First-principles data

According to AM05, the (101̄0) surface of rhombohedral Zr₂BC (space group R3̄m, rhombohedral) (t_film = 5.8 Å) has a vacuum work function of 3.4 eV.

At the DFT-PBEsol level, the (100) surface of tetragonal CeFeCoGe₂ (space group I4̄m2, tetragonal) (t_film = 4.0 Å) (remark: doubtful) shows a vacuum work function of 4.3 eV.

According to DFT-PBEsol, the (010) surface of orthorhombic PtCuSn₂ (space group Pnnm, orthorhombic) (t_film = 14.1 Å) has a vacuum work function of 4.4 eV.

According to DFT (LDA), a freestanding sheet of Hf₃TaS₃Se₅ has a vacuum work function of 5.3 eV.

At the PBEsol+D3(BJ) level, the (311) surface of antifluorite magnesium germanide (t_film = 17.3 Å) shows a vacuum work function of 3.9 eV.

According to DFT-r2SCAN, the (100) surface of orthorhombic IrPdSi₂ (space group Pmn2₁, orthorhombic) (t_film = 5.2 Å) has a vacuum work function of 4.9 eV.

According to DFT (LDA), the (11-20) surface of CSi7 (space group R3m) (7.3 Å film) has a vacuum work function of 5.0 eV.

At the DFT-PBE level, the (112̄0) surface of WC-type niobium nitride (t_film = 5.9 Å) shows a vacuum work function of 4.0 eV. Measurements on NbN (phase not stated) find a work function of 3.92 eV.

According to DFT-PBE, a (11-20) film of AuPdSn2 (about 8 Å thick, with Ag for the outermost Sn) has a vacuum work function of 4.8 eV.

At the DFT-PBEsol level, the (112̄0) surface of trigonal WSiC₂ (space group P3m1, trigonal) (t_film = 9.3 Å) shows a vacuum work function of 4.6 eV.

At the DFT-PBEsol level, the (10-10) surface of NiAs-type ZrTe (space group P63/mmc) (12.8 Å film) shows a vacuum work function of 3.7 eV.

At the optB86b-vdW level, a freestanding sheet of VNbAs₂Br₂ (remark: doubtful) shows a vacuum work function of 4.2 eV.

According to DFT-PBE, the (100) surface of monoclinic SrCa₅ (space group C2/m, monoclinic) (t_film = 9.7 Å) has a vacuum work function of 2.8 eV.

According to DFT-PBE, the (010) surface of orthorhombic ordered NiGe₀.₅Si₀.₅ (space group Pmn2₁, orthorhombic) (t_film = 10.7 Å) has a vacuum work function of 4.6 eV.

At the DFT-PBEsol level, the (001) surface of YP (space group Fm-3m) (16.8 Å film) shows a vacuum work function of 4.2 eV.

At the DFT (LDA) level, the (101̄0) surface of trigonal MnZnSe₂ (space group P3̄m1, trigonal) (t_film = 13.0 Å) shows a vacuum work function of 5.1 eV.